DFT results

- V-Rh-Zn compound VRhZn [No. 129], -3% equibiaxial strain in (001): DFT-r2SCAN energy relative to the unstrained cell 20.50 meV/atom, mean in-plane stress, positive in tension -8.143 GPa
- Al2In3P2As3 [No. 160], -0.5% equibiaxial strain in (0001): DFT-PBEsol energy relative to the unstrained cell 0.540 meV/atom, mean in-plane stress, positive in tension -0.699 GPa
- Cd2SnGeP4 [I-4], +3.6% biaxial strain in the (100) plane: DFT (LDA) energy relative to the unstrained cell 16.81 meV/atom, mean in-plane stress, positive in tension 3.219 GPa
- ZrSi2 [Cmcm], -3% biaxial strain in the (001) plane, other dimensions held: PET-OMat-S (machine-learned potential) energy relative to the unstrained cell 25.91 meV/atom, mean in-plane stress, positive in tension -8.877 GPa
- Zn3SSe2 [No. 119], (001) plane strained biaxially by +2.4%, remaining dimensions unchanged: Stillinger-Weber (force field) energy relative to the unstrained cell 12.41 meV/atom, mean in-plane stress, positive in tension 3.665 GPa
- PdSeO3 [No. 11], (001) plane strained biaxially by -2.4%, remaining dimensions unchanged: r2SCAN+rVV10 energy relative to the unstrained cell 4.216 meV/atom, mean in-plane stress, positive in tension -2.023 GPa
- Ba3OS2 [No. 164], uniaxially strained by +2.4% along [1-100]: MACE-MPA-0 (machine-learned potential) energy relative to the unstrained cell 1.858 meV/atom, uniaxial stress, positive in tension 0.810 GPa
- NaBiHf2O6 (sodium bismuth hafnium oxide) [No. 146], uniaxially strained by +1% along [11-20]: DFT-r2SCAN energy relative to the unstrained cell 0.802 meV/atom, uniaxial stress, positive in tension 1.916 GPa
- CsSrBiBr6 (cesium strontium bismuth bromide) [No. 149], -1.6% equibiaxial strain in (11-20): DFT-PBEsol energy relative to the unstrained cell 0.593 meV/atom, mean in-plane stress, positive in tension -0.135 GPa
- Rb2CdF2I2 [I4/mmm], -0.5% biaxial strain in the (001) plane: PBEsol+D3(BJ) energy relative to the unstrained cell 0.439 meV/atom, mean in-plane stress, positive in tension -0.400 GPa
- Li2InAlSeS3 [P1], +1.6% biaxial strain in the (001) plane, other dimensions held: PET-MAD-S 1.6 (machine-learned potential) energy relative to the unstrained cell 2.946 meV/atom, mean in-plane stress, positive in tension 1.286 GPa
- NH4At [No. 44], -1% equibiaxial strain in (001): N12 energy relative to the unstrained cell 0.308 meV/atom, mean in-plane stress, positive in tension -0.181 GPa
- Ba2ZnH6 (barium zinc hydride) [No. 164], -1.2% equibiaxial strain in (0001): DFT-PBEsol energy relative to the unstrained cell 1.363 meV/atom, mean in-plane stress, positive in tension -1.450 GPa
- Hf3ZrO8 [P-4m2], -2.25% biaxial strain in the (100) plane: DFT (LDA) energy relative to the unstrained cell 12.82 meV/atom, mean in-plane stress, positive in tension -8.763 GPa
- monoclinic Cu2GeS3, (001) plane strained biaxially by +1.5%, remaining dimensions unchanged: DFT-PBEsol energy relative to the unstrained cell 5.038 meV/atom, mean in-plane stress, positive in tension 2.894 GPa
- zinc-blende GaN [F-43m], +2.4% shear strain between [110] and [001]: GFN1-xTB (tight binding) energy relative to the unstrained cell 1.623 meV/atom, shear stress 1.671 GPa
- ZnCd2Se3 [P3m1], -3% uniaxial strain along [0001]: PBEsol+U energy relative to the unstrained cell 5.259 meV/atom, uniaxial stress, positive in tension -2.076 GPa
- rutile SnO2 [P42/mnm], +1.5% shear strain between [001] and [110]: MS2 energy relative to the unstrained cell 0.818 meV/atom, shear stress 1.433 GPa
- PbSi3CGe3 [No. 25], (100) plane strained biaxially by +3.6%, remaining dimensions unchanged: PET-MAD-S 1.6 (machine-learned potential) energy relative to the unstrained cell 29.85 meV/atom, mean in-plane stress, positive in tension 6.008 GPa
- B3 BeTe, (111) plane strained biaxially by +1.5%, remaining dimensions unchanged: DFT-r2SCAN energy relative to the unstrained cell 4.702 meV/atom, mean in-plane stress, positive in tension 2.159 GPa
- BaZrO3 [I4/mcm], +3% biaxial strain in the (001) plane, other dimensions held: r2SCAN-L energy relative to the unstrained cell 26.62 meV/atom, mean in-plane stress, positive in tension 9.682 GPa
- NaCl-type InAs, uniaxially strained by -4.5% along [110]: DFT-PBEsol (remark: doubtful) energy relative to the unstrained cell 11.17 meV/atom
- Rb2Li2ThO4 (rubidium lithium thorium oxide) [No. 12], +1.5% equibiaxial strain in (010): DFT-PBEsol energy relative to the unstrained cell 2.673 meV/atom, mean in-plane stress, positive in tension 1.743 GPa
- RbCsTeF6 [No. 143], -0.5% equibiaxial strain in (0001): vdW-DF3-opt1 (remark: doubtful: it relaxed to a cell whose proportions differ from the given one's by over 8%) energy relative to the unstrained cell 0.021 meV/atom, mean in-plane stress, positive in tension -0.074 GPa
- RbInO2 (rubidium indium oxide) [No. 166], +3% strain along the [0001] axis, no transverse cell relaxation: DFT-r2SCAN energy relative to the unstrained cell 7.006 meV/atom, uniaxial stress, positive in tension 4.999 GPa
- S [No. 154], uniaxially strained by -0.75% along [0001]: r2SCAN+D3(BJ) energy relative to the unstrained cell 0.560 meV/atom, uniaxial stress, positive in tension -1.031 GPa
- Al3As2Sb [No. 156], +1% equibiaxial strain in (0001): PBEsol+D3 energy relative to the unstrained cell 2.179 meV/atom, mean in-plane stress, positive in tension 1.369 GPa
- Ag2HgSnS3Se [Cm], -2% uniaxial strain along [010]: BEEF-vdW energy relative to the unstrained cell 1.286 meV/atom, uniaxial stress, positive in tension -0.746 GPa
- tetragonal InAgS2, -3% equibiaxial strain in (001): DFT-PBEsol energy relative to the unstrained cell 6.726 meV/atom, mean in-plane stress, positive in tension -1.492 GPa
- AlIn2P2As [No. 156], +0.5% equibiaxial strain in (0001): GFN1-xTB (tight binding) energy relative to the unstrained cell 0.432 meV/atom, mean in-plane stress, positive in tension 0.488 GPa
- TlGaMgSe2Te2 [No. 5], [001]–[010] shear strain: +3%: PET-MAD-S 1.6 (machine-learned potential) energy relative to the unstrained cell 1.865 meV/atom, shear stress 0.645 GPa
- gurimite (V2Ba3O8), -0.5% equibiaxial strain in (0001): DFT-r2SCAN energy relative to the unstrained cell 0.322 meV/atom, mean in-plane stress, positive in tension -0.654 GPa